Within hybrid DFT (HSE06), Ca on Ga's site next to Zn on Ga's site in wurtzite GaN (P63mc) (in its lowest form at each charge) (remark: the pair may not be bound; not checked against measurements) is found to have a variation in defect formation energy with Fermi level at the top of the valence band, charge state -2, isotropic volume change of -1.5% of 258 meV, a variation in defect formation energy with Fermi level at the top of the valence band, charge state -2, isotropic volume change of +1.5% of -256 meV, a formation energy at -2% (001) biaxial strain relative to the unstrained crystal, charge state -2, Fermi level at the valence band maximum of 451 meV, a formation energy at +2% (001) biaxial strain relative to the unstrained crystal, charge state -2, Fermi level at the valence band maximum of -793 meV, a formation enthalpy change of the defect in charge state -2 with uniaxial loading along [100] to -1% strain, preferred orientation, Fermi energy at the valence-band edge of 0 meV and a formation enthalpy change of the defect in charge state -2 with uniaxial loading along [100] to +1% strain, preferred orientation, Fermi energy at the valence-band edge of -162 meV.

A vanadium interstitial defect in zinc-blende SiGe (an ordered alloy, charge 0, spin 1/2, about C3v symmetry, nucleus: V with 4 Si at 2.42 to 2.53 Å and 6 Ge at 2.78 to 2.85 Å, part of the defect and with the most spin) was studied in hybrid DFT (HSE06) (remark: the ground state is unsure), where its Voronoi atomic spin population ρ equals 1.247 electrons, its l = 0 projected spin population in the atom's PAW sphere equals 0.009 electrons, its p-orbital spin population in the atom's PAW sphere equals 0.009 electrons and its N_d↑ − N_d↓ in the atom's PAW sphere equals 1.152 electrons.